{"formula": "triclinic ordered TiSnS0.5Se3.5", "sg": "P1", "case": "neutral Sn vacancy (VSn) (next to 6 Se), 36-atom supercell", "xc": "rVV10", "mean outward shift of the defect site's first shell of neighbours [Å]": -0.243, "largest shift of a host atom [Å]": 1.745}
{"formula": "monoclinic Ga2Sc2GeO8", "sg": "C2/m", "case": "neutral O vacancy (VO) (next to 3 Ga and 1 Sc), 26-atom supercell", "xc": "HSE06", "mean outward shift of the defect site's first shell of neighbours [Å]": -0.068, "largest shift of a host atom [Å]": 0.821}
{"formula": "orthorhombic Cu2PdSe4", "sg": "Imma", "case": "neutral Cu antisite on the Se site (CuSe) (next to 2 Cu and 2 Pd), 28-atom supercell", "xc": "r2SCAN", "mean outward shift of the defect site's first shell of neighbours [Å]": 0.078, "largest shift of a host atom [Å]": 0.345}
{"formula": "tetragonal RuY2LaCa", "sg": "P4/mmm", "case": "neutral Ca antisite on the La site (CaLa), 30-atom supercell", "xc": "r2SCAN", "mean outward shift of the defect site's first shell of neighbours [Å]": 0.262, "largest shift of a host atom [Å]": 0.262}
{"formula": "TiAu", "sg": "P4/mmm", "case": "neutral Au-on-Ti antisite, 32-atom cell", "xc": "r2SCAN", "mean outward shift of the defect site's first shell of neighbours [Å]": 0.034, "largest shift of a host atom [Å]": 0.067}
{"formula": "monoclinic Co12MoNbTa2", "sg": "C2", "case": "neutral Co vacancy (VCo) (site 1 of 6), 32-atom supercell", "xc": "PBEsol", "mean outward shift of the defect site's first shell of neighbours [Å]": -0.017, "largest shift of a host atom [Å]": 0.093}
{"formula": "trigonal Re2CoO8", "sg": "P-3", "case": "neutral O vacancy (VO) (1-fold site), 33-atom supercell", "xc": "r2SCAN+rVV10", "mean outward shift of the defect site's first shell of neighbours [Å]": 0.296, "largest shift of a host atom [Å]": 0.296}
{"formula": "Nb6AlGa", "sg": "Pm-3", "case": "neutral Al vacancy, 32-atom cell", "xc": "r2SCAN", "mean outward shift of the defect site's first shell of neighbours [Å]": 0.017, "largest shift of a host atom [Å]": 0.026}
{"formula": "Y6ScAlN8", "sg": "P2/m", "case": "neutral Sc-on-Y antisite (site 4 of 4), 32-atom cell", "xc": "r2SCAN", "mean outward shift of the defect site's first shell of neighbours [Å]": -0.056, "largest shift of a host atom [Å]": 0.057}
{"formula": "NbCuAl", "sg": "I4mm", "case": "neutral Nb vacancy, 27-atom cell", "xc": "r2SCAN", "mean outward shift of the defect site's first shell of neighbours [Å]": -0.012, "largest shift of a host atom [Å]": 0.096}
{"formula": "trigonal Al2GaP3", "sg": "P3m1", "case": "neutral Ga vacancy (VGa) (site 2 of 2), 48-atom supercell", "xc": "r2SCAN", "mean outward shift of the defect site's first shell of neighbours [Å]": -0.003, "largest shift of a host atom [Å]": 0.043}
{"formula": "H2InPO5", "sg": "P-1", "case": "neutral O vacancy (site 4 of 5), 36-atom cell", "xc": "HSE06", "mean outward shift of the defect site's first shell of neighbours [Å]": -0.607, "largest shift of a host atom [Å]": 0.672}
{"formula": "rhombohedral Pd6Ba2SiAs", "sg": "R-3m", "case": "neutral Si antisite on the Pd site (SiPd), 30-atom supercell", "xc": "PBEsol", "mean outward shift of the defect site's first shell of neighbours [Å]": -0.162, "largest shift of a host atom [Å]": 0.311}
{"formula": "tetragonal Co8Nb2TaTi", "sg": "P-4m2", "case": "neutral Nb vacancy (VNb), 24-atom supercell", "xc": "r2SCAN", "remark": "doubtful", "mean outward shift of the defect site's first shell of neighbours [Å]": -0.059, "largest shift of a host atom [Å]": 0.288}
{"formula": "NaScPb2O6", "sg": "R3", "case": "neutral O vacancy (site 1 of 2), 30-atom cell", "xc": "r2SCAN", "mean outward shift of the defect site's first shell of neighbours [Å]": 0.077, "largest shift of a host atom [Å]": 0.486}
{"formula": "tetragonal RhNb14Ta", "sg": "P4/mmm", "case": "neutral Ta antisite on the Nb site (TaNb) (site 4 of 5), 32-atom supercell", "xc": "r2SCAN", "mean outward shift of the defect site's first shell of neighbours [Å]": 0.008, "largest shift of a host atom [Å]": 0.021}
{"formula": "monoclinic Cd2Pb3S5", "sg": "C2/m", "case": "neutral Cd antisite on the Pb site (CdPb) (site 2 of 2), 30-atom supercell", "xc": "r2SCAN", "mean outward shift of the defect site's first shell of neighbours [Å]": -0.160, "largest shift of a host atom [Å]": 0.176}
{"formula": "LaFe2Ga9", "sg": "P6/mmm", "case": "neutral Ga vacancy (10-fold site), 24-atom cell", "xc": "r2SCAN", "mean outward shift of the defect site's first shell of neighbours [Å]": -0.037, "largest shift of a host atom [Å]": 0.283}
{"formula": "tetragonal Al2PtCo2IrTi2", "sg": "P-4m2", "case": "neutral Co antisite on the Al site (CoAl), 32-atom supercell", "xc": "PBEsol", "mean outward shift of the defect site's first shell of neighbours [Å]": 0.033, "largest shift of a host atom [Å]": 0.118}
{"formula": "Pb3Sn3SSe5", "sg": "P3m1", "case": "neutral Sn vacancy (site 1 of 3), 36-atom cell", "xc": "r2SCAN", "mean outward shift of the defect site's first shell of neighbours [Å]": 0.087}
{"formula": "trigonal ordered In0.875Ga0.125Se0.625S0.375", "sg": "P3m1", "case": "neutral S vacancy (VS) (site 3 of 3), 48-atom supercell", "xc": "r2SCAN+D3(BJ)", "mean outward shift of the defect site's first shell of neighbours [Å]": -0.348, "largest shift of a host atom [Å]": 0.349}
{"formula": "monoclinic aluminum(III) oxide (Al2O3)", "sg": "Pm", "case": "neutral O vacancy (VO) (site 1 of 9), 30-atom supercell", "xc": "HSE06", "mean outward shift of the defect site's first shell of neighbours [Å]": -0.080, "largest shift of a host atom [Å]": 0.377}
{"formula": "cubic AlRhIrMg", "sg": "F-43m", "case": "neutral Ir antisite on the Mg site (IrMg), 32-atom supercell", "xc": "r2SCAN", "mean outward shift of the defect site's first shell of neighbours [Å]": -0.015, "largest shift of a host atom [Å]": 0.037}
{"formula": "tetragonal Pt3RuCa2Si4", "sg": "P-4m2", "case": "neutral Pt vacancy (VPt) (4-fold site), 40-atom supercell", "xc": "r2SCAN", "mean outward shift of the defect site's first shell of neighbours [Å]": -0.124, "largest shift of a host atom [Å]": 0.145}
{"formula": "trigonal Al2Mo3Ta3C4", "sg": "P-3m1", "case": "neutral Mo vacancy (VMo) (3-fold site), 48-atom supercell", "xc": "r2SCAN", "mean outward shift of the defect site's first shell of neighbours [Å]": -0.091, "largest shift of a host atom [Å]": 0.131}
{"formula": "SrInBi2", "sg": "P4/mmm", "case": "neutral Bi vacancy, 32-atom cell", "xc": "r2SCAN", "mean outward shift of the defect site's first shell of neighbours [Å]": -0.020, "largest shift of a host atom [Å]": 0.127}
{"formula": "Sc3Hf5N8", "sg": "R-3m", "case": "neutral Sc vacancy, 32-atom cell", "xc": "r2SCAN", "mean outward shift of the defect site's first shell of neighbours [Å]": 0.099, "largest shift of a host atom [Å]": 0.112}
{"formula": "tetragonal Ni3Pd3FeMn", "sg": "P4mm", "case": "neutral Fe antisite on the Ni site (FeNi) (next to 2 Fe, 2 Mn, 6 Ni and 2 Pd), 32-atom supercell", "xc": "r2SCAN", "mean outward shift of the defect site's first shell of neighbours [Å]": 0.013, "largest shift of a host atom [Å]": 0.044}
{"formula": "orthorhombic ordered Ta0.25Nb0.75Mo", "sg": "Pmmm", "case": "neutral Mo antisite on the Nb site (MoNb) (site 1 of 2), 32-atom supercell", "xc": "r2SCAN", "mean outward shift of the defect site's first shell of neighbours [Å]": -0.024, "largest shift of a host atom [Å]": 0.025}
{"formula": "orthorhombic SnInAuZr", "sg": "Pmmm", "case": "neutral Au vacancy (VAu), 32-atom supercell", "xc": "r2SCAN", "mean outward shift of the defect site's first shell of neighbours [Å]": -0.022, "largest shift of a host atom [Å]": 0.108}
{"formula": "trigonal ordered Ga0.875Al0.125Te0.125Se0.875", "sg": "P3m1", "case": "neutral Ga vacancy (VGa) (site 4 of 7), 48-atom supercell", "xc": "r2SCAN+D3(BJ)", "mean outward shift of the defect site's first shell of neighbours [Å]": -0.589, "largest shift of a host atom [Å]": 1.197}
{"formula": "tetragonal ordered AlP0.2Sb0.8", "sg": "I-4", "case": "neutral Sb antisite on the P site (SbP), 40-atom supercell", "xc": "r2SCAN", "mean outward shift of the defect site's first shell of neighbours [Å]": 0.219, "largest shift of a host atom [Å]": 0.220}